Simulation summary

the gas-phase reaction Mo(OEt)5 → MoH(OEt)4 + MeCHO was studied in ωB97M-V//PBE0-D3(BJ) (remark: not checked against measurements), where its ΔH‡ (298 K), one step equals 168.1 kJ mol⁻¹, its ΔG‡ (298 K, 1 bar), one step equals 169 kJ mol⁻¹, its ΔG‡ (500 K, 1 bar), one step equals 169 kJ mol⁻¹ and its ΔG‡ (700 K, 1 bar), one step equals 169 kJ mol⁻¹.
An O atom (bonded to 1 In, 1 Ga and 2 Zn at 1.82 to 2.33 Å) in amorphous In-Ga-Zn-O (In:Ga:Zn = 2:1:2) (non-defective cell, melt-quench realization 4) was studied in r²SCAN with semicore states (remark: such values missed their lab check; a learned potential made the glass), where its ¹⁷O quadrupole coupling C_Q (eQV_zz/h) equals 3.53 MHz.
Within r²SCAN+rVV10, the etch step (*N)SiF3 + NH3(g) → *NH + SiF3(NH2)(g) (NH3 breaking the last Si-N back bond; once the site has reacted with 2 HF) on Si3N4(0001) (β phase) covered by NH2 at 6.0 per nm² and NH at 6.0 per nm² (cell area 1.50 nm²) (remark: this method missed its lab check on barriers; a higher saddle may lie on the way; the saddle covers only a later part of the step) is found to have a forward activation barrier starting from the adsorbed reactant of 0.98 eV and an energy of the transition state relative to the isolated reactants of 0.39 eV.
Within harmonic transition-state theory on r²SCAN+rVV10//rev-vdW-DF2, SiHCl2* dissociation into SiHCl* + Cl* on ScSi(010) (Sc/Si termination, c < a < b setting) (remark: the same calculation in rev-vdW-DF2 missed its lab check on barriers; the program warned about an electronic state; no saddle was found on the path; a reactant or product has no intact minimum; further bonds break past the saddle) is found to have a base-10 logarithm of the per-site reverse rate constant in s⁻¹ at 300 °C and unit coverages of 6.2.
gaseous HfCl2Br2⁻ (doublet, anion of: dibromodichlorohafnium) was studied in ωB97X-D3(BJ), where its Hirshfeld partial charge on hafnium equals 0.31 e, its net charge on each Cl atom from Hirshfeld population analysis equals -0.33 e, its net charge on each Br atom from Hirshfeld population analysis equals -0.33 e, its Hirshfeld spin population on the Hf atom equals 0.84, its Hirshfeld spin on each Cl equals 0.04 and its Hirshfeld spin on each Br equals 0.04.
the gas-phase reaction NbCl4(NEtMe) → NbCl4 + NEtMe was studied in ωB97M(2)//PBE0-D3(BJ) (remark: not checked against measurements), where its bond dissociation energy at 298 K (as an enthalpy) equals 257.6 kJ mol⁻¹.
An O atom (bonded to 1 Ga and 3 Zn; 3.45 Å from the defect) at an O vacancy holding one H (charge +1; as H on metal; the missing O was bonded to 1 In, 1 Ga and 2 Zn; nearest metals Ga at 1.8 Å, Zn at 1.9 Å, In at 2.4 Å, Zn at 2.6 Å and Ga at 3.6 Å) in amorphous In-Ga-Zn oxide (In:Ga:Zn = 1:3:2) was studied in r2SCAN (remark: such values missed their lab check; a learned potential made the glass), where its ¹⁷O quadrupole coupling C_Q (eQV_zz/h) equals -2.84 MHz and its electric-field-gradient (EFG) asymmetry η equals 0.58.
a Si dangling bond (backed by two O and one Si) with P in place of the Si near the interface of SiO2 on Si(110) (1.4 angstroms inside the SiO2 (amorphous) from interface 1) was studied in HISS (remark: one site in one model; one charge is only metastable; the same calculation in HSE06 missed its lab check), where its energy of the +1/0 charge transition level above the valence-band maximum of silicon equals -0.18 eV.
gaseous HfH4⁻ (doublet, anion of: hafnium tetrahydride) was studied in ωB97X-D3(BJ), where its Hirshfeld partial charge on hafnium equals 0.09 e, its net charge on each H atom from Hirshfeld population analysis equals -0.27 e, its Hirshfeld spin population on the Hf atom equals 0.92 and its Hirshfeld spin on each H equals 0.02.
Within r2SCAN, interstitial F in diamond-cubic Ge (Fd-3m) is found to have a distance between F and its nearest neighbor Ge in the +1 charge state of 1.92 angstrom.
Within DLPNO-CCSD(T)/CBS//B3LYP-D4 plus ωB97M-V/SMD solvation, NH2O⁻-induced splitting of Si(OH)3-OSiH3 (SiO2 model cluster) at its Si–O bond under aqueous conditions (explicit solvation by 3 further H2O, 1 mol dm⁻³ etchant, by an associative mechanism) (remark: this method missed its lab check) is found to have a free energy of activation ΔG_act (25 °C, max. rise from reactants or any prior minimum) of 59.8 kJ mol⁻¹ and a common logarithm of the transition-state theory (TST) rate per bond per second in 1 molar etchant at 25 °C of 2.3.
Within r2SCAN, a hydrogen interstitial defect in boron carbide (Cm, #8) is found to have a Q_Bader(H), q = +1 of -0.70 e and a Q_Bader(H), q = -1 of -0.66 e.
Within RPBE ΔSCF on r²SCAN+rVV10 geometries, a surface Mo atom (bonded to H and 10 Mo, and to Si of the adsorbate; level with the adsorbate-free surface's top heavy atom) beside reacted Si(nPr)(OMe)3 (split into C5H13O2Si (on Mo) and CH3O (on Mo)) on bare Mo(110) (coverage 0.65 per nm²) (remark: its lab check passed, but had no case like this; other products may be lower) is found to have a Mo 3d5/2 core-level binding energy (CLBE, Fermi-level reference, aligned to one measured peak) of 227.62 eV and a Mo 3d5/2 chemical shift referenced to the substrate's own Mo 3d5/2 line of -0.28 eV.
rock salt-type AlN:Sc (25% of cations) (fully relaxed, single Al36Sc12N48 SQS) was studied in r²SCAN+rVV10 (remark: this method missed its lab check), where its total energy difference with respect to the wurtzite phase equals 122.8 meV per formula unit.
Within PBEsol on r²SCAN geometries, the coherent twin boundary on (111) in indium(III) phosphide (F-43m, #216) (rotational twin, out-of-plane strain of −3%, with the work done against the resulting stress, held constant, included) is found to have an electron potential-energy step across the fault, towards the cation face of 0.015 eV.
K_ad on free-standing ML 2H-MoS2 was studied in rev-vdW-DF2 (remark: depends on the cell's size; not checked against measurements), where its binding energy of the free neutral atom to the sheet (positive if bound) equals 1.73 eV.